DFT results

formula  space group  system  functional  remark  ΔE_sub [eV]
rutile vanadium dioxide  -  Y dopant on a vanadium site, substitution level 1/8  r²SCAN-L  doubtful: it includes the strain energy of another functional's geometry  -1.66
monoclinic ordered InAs0.625Sb0.375  Pm  Cd dopant on an In site (site 8 of 8), substitution level 1/16  SevenNet-0+D3(BJ) (machine-learned potential)  -  0.14
tetragonal ScNi4As2  P42/mnm  Y dopant on a Sc site, substitution level 1/4  PET-MAD-S 1.6 (machine-learned potential)  -  -0.27
hexagonal Zn2Mo3O8  P63mc  Pb dopant on a Zn site (6-fold site), substitution level 1/4  r²SCAN+rVV10  doubtful: this method may have relaxed the cell to another structure than the given one  0.78
stannite copper cadmium germanium selenide  -  Pd dopant on a Ge site, substitution level 1/5  r²SCAN  -  1.21
L12 TiRh3  -  Ga dopant on a Ti site, substitution level 1/8  MACE-MPA-0 (machine-learned potential)  -  1.26
monoclinic hafnium tritelluride (HfTe3)  P21/m  Na dopant on a Hf site, substitution level 1/8  rVV10  -  2.11
La2CuZn4Ga3  C222  In substituting for Zn (site 3 of 3), 1 in 12  r²SCAN  doubtful  -0.21
K2NaInAs2  C2/c  Ge substituting for As, 1 in 8  HSE  -  1.78
Mg5Sb  Cmmm  Sn substituting for Mg (site 2 of 3), 1 in 30  r²SCAN  -  -0.12
trigonal ordered W0.75Mo0.25S1.25Te0.75  P3m1  Sb dopant on a W site (site 1 of 3), substitution level 1/9  LAK  doubtful: it includes the strain energy of another functional's geometry  4.68
HfIrCu4  F-43m  Ta substituting for Hf, 1 in 4  BEEF-vdW  -  0.82
monoclinic Sc3AsTe3  P21/m  Se dopant on an As site, substitution level 1/4  GGA-PBEsol  -  -0.76
cubic VIrCoGa  F-43m  Au dopant on a Co site, substitution level 1/8  AM05  doubtful: it includes the strain energy of another functional's geometry  1.54
cubic AgCuAl6  Fm-3m  Mn dopant on a Cu site, substitution level 1/4  HSE  doubtful  -0.23
orthorhombic CsHg2InSe4  I222  As dopant on a Se site, substitution level 1/16  r²SCAN+D4  doubtful: it includes the strain energy of another functional's geometry  1.74
orthorhombic PdSn5  Fmmm  Au dopant on a Pd site, substitution level 1/4  DFT-LDA  doubtful: it includes the strain energy of another functional's geometry  0.77
monoclinic CaTiGeO5  C2/c  Ta dopant on a Ti site, substitution level 1/4  r²SCAN  -  1.20
L12 NbRu3  -  Al dopant on a Nb site, substitution level 1/8  GGA-PBEsol  -  0.57
2H-MoS2  P63/mmc  Co substituting for Mo, 1 in 8  rVV10  doubtful  3.57
triclinic PtSi3P2  P1  Sb dopant on a Si site (site 3 of 6), substitution level 1/24  HSE  doubtful: it includes the strain energy of another functional's geometry  2.09
hexagonal HfNiGa  P-62m  Zn dopant on a Ga site, substitution level 1/9  PET-OMat-S (machine-learned potential)  -  0.50
A15 niobium-tin  -  Pt dopant on a Sn site, substitution level 1/8  HSE  doubtful: it includes the strain energy of another functional's geometry  -0.66
Rb2SrCdAs2  P-4m2  Ga substituting for Cd, 1 in 4  SOGGA  doubtful: it includes the strain energy of another functional's geometry  0.60
chalcopyrite copper indium sulfide  -  Bi dopant on a S site, substitution level 1/16  DFT-LDA  doubtful: it includes the strain energy of another functional's geometry  2.32
Mg9AgIn2  P4/mmm  Sn substituting for In, 1 in 8  GGA-PBEsol  -  -0.30
enargite-type copper selenophosphate  -  Sn dopant on a P site, substitution level 1/4  HSE  doubtful: it includes the strain energy of another functional's geometry  -0.29
monoclinic ordered AgInSe1.5Te0.5  C2  As dopant on a Te site, substitution level 1/4  optPBE-vdW  -  1.03
cubic Ti6ZnBi  Pm-3  Sb dopant on a Bi site, substitution level 1/4  GGA-PBEsol  -  -1.12
tetragonal CZTS (Cu2ZnSnS4)  I-4  As dopant on a Zn site, substitution level 1/4  PBEsol+D3(BJ)  doubtful: it includes the strain energy of another functional's geometry  3.16
cubic lithium orthoniobate (Li3NbO4)  I-43m  Y dopant on a Nb site, substitution level 1/4  HSE  -  5.41
hexagonal aluminum diboride (AlB2)  P6/mmm  Ga dopant on a B site, substitution level 1/48  r²SCAN  -  3.52